| compound | system | functional | remark | result |
|---|---|---|---|---|
| [Mn(C<sub>3</sub>H<sub>4</sub>N<sub>2</sub>)(H<sub>2</sub>O)<sub>5</sub>]²⁺(aq) ⇌ [Mn(C<sub>3</sub>H<sub>4</sub>N<sub>2</sub>)(OH)(H<sub>2</sub>O)<sub>4</sub>]⁺(aq) + H⁺(aq) | ligand, in any protonation state: imidazole | r²SCAN-D4/SMD//B3LYP-D4 with no outer waters and a literature proton hydration energy | the same calculation in ωB97M-V/SMD missed its lab check; the method's mean absolute error on like measurements is 4.0 log units | pKa at 25 °C 11.0 |
| the aqueous equilibrium [Cu(C2H4NO2)(H2O)4]⁺ ⇌ [Cu(C2H4NO2)(OH)(H2O)2] + H2O + H⁺ | ligand, in any protonation state: glycinate | ωB97M-V/C-PCM//B3LYP-D4 with no outer waters and a literature proton hydration energy | the same calculation in ωB97M-V/SMD missed its lab check | pKa at 25 °C 5.6 |
| H⁺ release from aqueous [Rh(OH)<sub>2</sub>(H<sub>2</sub>O)<sub>4</sub>]⁺ to form dissolved [Rh(OH)<sub>3</sub>(H<sub>2</sub>O)<sub>3</sub>] | - | ωB97M-V/SMD//B3LYP-D4 with 12 explicit outer waters plus a DLPNO-CCSD(T) correction found without them | the same calculation in ωB97M-V/SMD missed its lab check; the method's mean absolute error on like measurements is 1.9 log units | pKa at 25 °C 5.4 |
| the aqueous equilibrium C3H8NO2⁺ ⇌ C3H7NO2 + H⁺ | ligand, in any protonation state: L-alaninate | LC-ωPBE-D3(BJ)/SMD//B3LYP-D4 with no outer waters and a literature proton hydration energy | the same calculation in ωB97M-V/SMD missed its lab check; the method's mean absolute error on like measurements is 3.8 log units | pKa at 25 °C 3.6 |
| dissociation C<sub>2</sub>H<sub>6</sub>O<sub>2</sub> ⇌ C<sub>2</sub>H<sub>5</sub>O<sub>2</sub>⁻ + H⁺ in water | ligand, in any protonation state: ethylene glycol | PBE0-D3(BJ)/SMD//B3LYP-D4 with 12 explicit outer waters | the method's mean absolute error on like measurements is 1.6 log units | pKa at 25 °C 11.4 |
| the aqueous equilibrium [Ta(O2)2(OH)2(H2O)]⁻ ⇌ [Ta(O2)2(OH)3]²⁻ + H⁺ | ligand, in any protonation state: peroxide | PBE0-D3(BJ)/SMD//B3LYP-D4 with no outer waters and a literature proton hydration energy | the same calculation in ωB97M-V/SMD missed its lab check; the method's mean absolute error on like measurements is 4.1 log units | pKa at 25 °C 10.7 |
| [Ni(C<sub>2</sub>H<sub>3</sub>N<sub>3</sub>)(H<sub>2</sub>O)<sub>5</sub>]²⁺(aq) ⇌ [Ni(C<sub>2</sub>H<sub>2</sub>N<sub>3</sub>)(H<sub>2</sub>O)<sub>5</sub>]⁺(aq) + H⁺(aq) | ligand, in any protonation state: 1,2,4-triazole | PBE0-D3(BJ)/SMD//B3LYP-D4 with no outer waters and a literature proton hydration energy | the same calculation in ωB97M-V/SMD missed its lab check; the method's mean absolute error on like measurements is 4.1 log units | pKa at 25 °C 6.6 |
| reaction [GaCl<sub>2</sub>(H<sub>2</sub>O)<sub>4</sub>]⁺ ⇌ [GaCl<sub>2</sub>(OH)(H<sub>2</sub>O)<sub>2</sub>] + H<sub>2</sub>O + H⁺ in aqueous solution | - | ωB97M-V/C-PCM//B3LYP-D4 with no outer waters and a literature proton hydration energy | the same calculation in ωB97M-V/SMD missed its lab check | pKa at 25 °C -2.5 |
| reaction [Al(C<sub>2</sub>H<sub>6</sub>O<sub>7</sub>P<sub>2</sub>)(H<sub>2</sub>O)<sub>5</sub>]⁺ ⇌ [Al(C<sub>2</sub>H<sub>5</sub>O<sub>7</sub>P<sub>2</sub>)(H<sub>2</sub>O)<sub>4</sub>] + H<sub>2</sub>O + H⁺ in aqueous solution | ligand, in any protonation state: 1-hydroxyethane-1,1-diphosphonate | ωB97M-V/C-PCM//B3LYP-D4 with no outer waters and a literature proton hydration energy | the same calculation in ωB97M-V/SMD missed its lab check | pKa at 25 °C -6.1 |
| the aqueous equilibrium [VOF2(H2O)3]⁺ ⇌ [VOF2(OH)(H2O)2] + H⁺ | - | DLPNO-CCSD(T)/CBS//B3LYP-D4 plus ωB97M-V/SMD solvation with no outer waters and a literature proton hydration energy | the same calculation in ωB97M-V/SMD missed its lab check; the method's mean absolute error on like measurements is 4.4 log units | pKa at 25 °C -9.0 |
| [Co(C<sub>3</sub>H<sub>4</sub>N<sub>2</sub>)(H<sub>2</sub>O)<sub>5</sub>]²⁺(aq) ⇌ [Co(C<sub>3</sub>H<sub>4</sub>N<sub>2</sub>)(OH)(H<sub>2</sub>O)<sub>4</sub>]⁺(aq) + H⁺(aq) | ligand, in any protonation state: imidazole | r²SCAN-D4/SMD//B3LYP-D4 with 12 explicit outer waters | the same calculation in ωB97M-V/SMD missed its lab check; the method's mean absolute error on like measurements is 2.6 log units | pKa at 25 °C 7.0 |
| aqueous-phase conversion of [Hf(OH)<sub>5</sub>(H<sub>2</sub>O)]⁻ to [Hf(OH)<sub>6</sub>]²⁻ with release of H⁺ | - | PBE0-D3(BJ)/SMD//B3LYP-D4 with no outer waters and a literature proton hydration energy | the same calculation in ωB97M-V/SMD missed its lab check; the method's mean absolute error on like measurements is 4.1 log units | pKa at 25 °C 15.5 |
| [Sn(OH)<sub>2</sub>(H<sub>2</sub>O)<sub>4</sub>]²⁺(aq) ⇌ [Sn(OH)<sub>3</sub>(H<sub>2</sub>O)<sub>3</sub>]⁺(aq) + H⁺(aq) | - | PBE0-D3(BJ)/SMD//B3LYP-D4 with 12 explicit outer waters | the same calculation in ωB97M-V/SMD missed its lab check; the method's mean absolute error on like measurements is 2.2 log units; a structure keeps a stray imaginary mode | pKa at 25 °C -0.2 |
| aqueous-phase conversion of [TeOF<sub>4</sub>(OH)]⁻ to [TeO<sub>2</sub>F<sub>4</sub>]²⁻ with release of H⁺ | - | ωB97M-V/SMD//B3LYP-D4 with 12 explicit outer waters plus a DLPNO-CCSD(T) correction found without them | the same calculation in ωB97M-V/SMD missed its lab check; the method's mean absolute error on like measurements is 1.9 log units | pKa at 25 °C 5.7 |
| the aqueous equilibrium [Co(H2PO4)(H2O)5]²⁺ ⇌ [Co(HPO4)(H2O)5]⁺ + H⁺ | ligand, in any protonation state: phosphate | LC-ωPBE-D3(BJ)/SMD//B3LYP-D4 with no outer waters and a literature proton hydration energy | the same calculation in ωB97M-V/SMD missed its lab check; the method's mean absolute error on like measurements is 4.1 log units | pKa at 25 °C -1.1 |
| the aqueous equilibrium C3H7NO2 ⇌ C3H6NO2⁻ + H⁺ | ligand, in any protonation state: L-alaninate | LC-ωPBE-D3(BJ)/SMD//B3LYP-D4 with no outer waters and a literature proton hydration energy | the same calculation in ωB97M-V/SMD missed its lab check; the method's mean absolute error on like measurements is 3.8 log units | pKa at 25 °C 12.8 |
| [IrCl(H₂O)₅]²⁺(aq) ⇌ [IrCl(OH)(H₂O)₄]⁺(aq) + H⁺(aq) | - | r²SCAN-D4/SMD//B3LYP-D4 with no outer waters and a literature proton hydration energy | the same calculation in ωB97M-V/SMD missed its lab check; the method's mean absolute error on like measurements is 4.0 log units; a structure keeps a stray imaginary mode | pKa at 25 °C -0.3 |
| H⁺ release from aqueous [Fe(C<sub>6</sub>H<sub>4</sub>O<sub>2</sub>)(H<sub>2</sub>O)<sub>4</sub>]⁺ to form dissolved [Fe(C<sub>6</sub>H<sub>4</sub>O<sub>2</sub>)(OH)(H<sub>2</sub>O)<sub>3</sub>] | ligand, in any protonation state: catecholate | r²SCAN-D4/SMD//B3LYP-D4 with 12 explicit outer waters | the same calculation in ωB97M-V/SMD missed its lab check; the method's mean absolute error on like measurements is 2.6 log units; a ligand is largely a radical, so the oxidation state is only formal | pKa at 25 °C 5.7 |
| reaction [Cu(CH<sub>2</sub>N<sub>5</sub>)(H<sub>2</sub>O)<sub>5</sub>]⁺ ⇌ [Cu(CH<sub>2</sub>N<sub>5</sub>)(OH)(H<sub>2</sub>O)<sub>3</sub>] + H<sub>2</sub>O + H⁺ in aqueous solution | ligand, in any protonation state: 5-aminotetrazolate | r²SCAN-D4/SMD//B3LYP-D4 with 12 explicit outer waters | the same calculation in ωB97M-V/SMD missed its lab check; the method's mean absolute error on like measurements is 2.6 log units; a structure keeps a stray imaginary mode | pKa at 25 °C 5.0 |
| [Y(HO<sub>2</sub>)(H<sub>2</sub>O)<sub>6</sub>]²⁺(aq) ⇌ [Y(HO<sub>2</sub>)(OH)(H<sub>2</sub>O)<sub>5</sub>]⁺(aq) + H⁺(aq) | ligand, in any protonation state: peroxide | ωB97M-V/C-PCM//B3LYP-D4 with no outer waters and a literature proton hydration energy | the same calculation in ωB97M-V/SMD missed its lab check | pKa at 25 °C 4.2 |
| aqueous-phase conversion of [NbF<sub>5</sub>(OH)]⁻ to [NbOF<sub>5</sub>]²⁻ with release of H⁺ | - | ωB97M-V/SMD//B3LYP-D4 with 12 explicit outer waters plus a DLPNO-CCSD(T) correction found without them | the same calculation in ωB97M-V/SMD missed its lab check; the method's mean absolute error on like measurements is 1.9 log units | pKa at 25 °C -2.7 |
| H⁺ release from [Cr(C<sub>3</sub>H<sub>4</sub>N<sub>2</sub>)(H<sub>2</sub>O)<sub>5</sub>]³⁺ to form [Cr(C<sub>3</sub>H<sub>4</sub>N<sub>2</sub>)(OH)(H<sub>2</sub>O)<sub>4</sub>]²⁺ in aqueous solution | ligand, in any protonation state: imidazole | ωB97M-V/SMD//B3LYP-D4 with 12 explicit outer waters | this method missed its lab check; the method's mean absolute error on like measurements is 1.6 log units | pKa at 25 °C 4.0; standard Gibbs energy of reaction at 25 °C 22.8 kJ/mol |
| H⁺ release from [Fe(NH<sub>3</sub>)<sub>3</sub>(H<sub>2</sub>O)<sub>3</sub>]³⁺ to form [Fe(NH<sub>3</sub>)<sub>3</sub>(OH)(H<sub>2</sub>O)<sub>2</sub>]²⁺ in aqueous solution | - | r²SCAN-D4/SMD//B3LYP-D4 with 12 explicit outer waters | the same calculation in ωB97M-V/SMD missed its lab check; the method's mean absolute error on like measurements is 2.6 log units | pKa at 25 °C -0.4 |
| acid dissociation [SnCl(OH)<sub>3</sub>(H<sub>2</sub>O)<sub>2</sub>] ⇌ [SnCl(OH)<sub>4</sub>(H<sub>2</sub>O)]⁻ + H⁺ in water | - | ωB97M-V/SMD//B3LYP-D4 with no outer waters and a literature proton hydration energy | this method missed its lab check; the method's mean absolute error on like measurements is 4.1 log units | pKa at 25 °C 3.3; standard Gibbs energy of reaction at 25 °C 18.8 kJ/mol |
| H⁺ release from [Ga(C<sub>2</sub>H<sub>7</sub>NO)(H<sub>2</sub>O)<sub>4</sub>]³⁺ to form [Ga(C<sub>2</sub>H<sub>7</sub>NO)(OH)(H<sub>2</sub>O)<sub>3</sub>]²⁺ in aqueous solution | ligand, in any protonation state: ethanolamine | PBE0-D3(BJ)/SMD//B3LYP-D4 with 12 explicit outer waters | the same calculation in ωB97M-V/SMD missed its lab check; the method's mean absolute error on like measurements is 2.2 log units | pKa at 25 °C 1.5 |
| aqueous-phase conversion of [NbOF(OH)<sub>3</sub>(H<sub>2</sub>O)]⁻ to [NbOF(OH)<sub>4</sub>]²⁻ with release of H⁺ | - | ωB97M-V/SMD//B3LYP-D4 with no outer waters and a literature proton hydration energy | this method missed its lab check; the method's mean absolute error on like measurements is 4.1 log units | pKa at 25 °C 13.4; standard Gibbs energy of reaction at 25 °C 76.6 kJ/mol |
| the aqueous equilibrium [ScF(H2O)5]²⁺ ⇌ [ScF(OH)(H2O)4]⁺ + H⁺ | - | LC-ωPBE-D3(BJ)/SMD//B3LYP-D4 with no outer waters and a literature proton hydration energy | the same calculation in ωB97M-V/SMD missed its lab check; the method's mean absolute error on like measurements is 4.1 log units | pKa at 25 °C 4.0 |
| [MoO<sub>2</sub>(H<sub>2</sub>O)<sub>4</sub>]²⁺(aq) ⇌ [MoO<sub>2</sub>(OH)(H<sub>2</sub>O)<sub>3</sub>]⁺(aq) + H⁺(aq) | - | r²SCAN-D4/SMD//B3LYP-D4 with no outer waters and a literature proton hydration energy | the same calculation in ωB97M-V/SMD missed its lab check; the method's mean absolute error on like measurements is 4.0 log units | pKa at 25 °C -14.0 |
| aqueous equilibrium [Zr(OH)(H2O)6]³⁺ + H2O ⇌ [Zr(OH)2(H2O)6]²⁺ + H⁺ | - | ωB97M-V/SMD//B3LYP-D4 with 12 explicit outer waters plus a DLPNO-CCSD(T) correction found without them | the same calculation in ωB97M-V/SMD missed its lab check; the method's mean absolute error on like measurements is 1.9 log units; a structure keeps a stray imaginary mode | pKa at 25 °C 1.8 |
| the aqueous equilibrium C10H9N2⁺ ⇌ C10H8N2 + H⁺ | ligand, in any protonation state: 2,2′-bipyridine | DLPNO-CCSD(T)/CBS//B3LYP-D4 plus ωB97M-V/SMD solvation with no outer waters and a literature proton hydration energy | the same calculation in ωB97M-V/SMD missed its lab check; the method's mean absolute error on like measurements is 3.2 log units | pKa at 25 °C 5.7 |
| the aqueous equilibrium [Ta(C4H4O6)(OH)3(H2O)] ⇌ [Ta(C4H3O6)(OH)3]⁻ + H2O + H⁺ | ligand, in any protonation state: L-tartrate | r²SCAN-D4/SMD//B3LYP-D4 with no outer waters and a literature proton hydration energy | the same calculation in ωB97M-V/SMD missed its lab check; the method's mean absolute error on like measurements is 4.0 log units | pKa at 25 °C 0.1 |
| aqueous equilibrium [Cu(C3H2O4)(H2O)2]⁻ ⇌ [Cu(C3H2O4)(OH)]²⁻ + H2O + H⁺ | ligand, in any protonation state: malonate | r²SCAN-D4/SMD//B3LYP-D4 with 12 explicit outer waters | the same calculation in ωB97M-V/SMD missed its lab check; the method's mean absolute error on like measurements is 2.6 log units | pKa at 25 °C 8.2 |